Calculated properties

formula  space group  functional  bulk modulus B0 [GPa]
Zn₅S₂Se₂Te  R3m  Stillinger-Weber (force field)  90
SbVTe₄  Pmn2₁  PET-OMAD-S (machine-learned potential)  26
WSiGe  Pmmn  PET-OMat-S (machine-learned potential)  186
In₂GaSb₃  Pm  MACE-MPA-0 (machine-learned potential)  43
YScSi₂O₇  C2  MACE-MPA-0 (machine-learned potential)  141
Cs₂AgAuO₂  Fmmm  GGA-PBEsol  25
CeFeNiSi  Cmcm  PET-OMat-S (machine-learned potential)  120
Cd₃HgSb₄S₈Cl₄  Pm  PET-OMat-S+D3(BJ) (machine-learned potential)  42
TaNbN2  Pmm2  PET-MAD-S 1.6 (machine-learned potential)  277
Ba2SnTiO6  P4/mmm  GGA-PBEsol  164
LaYNb₂O₈  C2  MACE-MPA-0+D3(BJ) (machine-learned potential)  130
Li₄Ca₄SbPAs₂  Fmm2  PET-OMAD-S (machine-learned potential)  41
Ga4TeSeS2  P3m1  PET-OMat-S+D3(BJ) (machine-learned potential)  31
GaAlSb₂  Cm  PET-OMat-S (machine-learned potential)  47
TaWMo₂Si₈  Pmmm  MACE-MPA-0 (machine-learned potential)  249
In₂GaAlSb₄  Cm  PET-OMAD-S+D3(BJ) (machine-learned potential)  50
YInSc5N7  Cm  PET-MAD-S 1.6+D3(BJ) (machine-learned potential)  186
TaSi₃C₄  P-43m  MACE-MPA-0 (machine-learned potential)  152
Mg₃ZnCd₂S₃Se₃  P31m  GGA-PBEsol  56
Fe₂CoPt₂Mn₃  C2/m  MACE-MPA-0 (machine-learned potential)  137
In₂GaAlSeS₅  P1  PET-OMat-S (machine-learned potential)  74
Y₂Sc₃N₅  Immm  LDA  202
Nowotny–Juza LiZnP  -  GGA-PBE  64
GeC3  P-4m2  GGA-PBEsol  268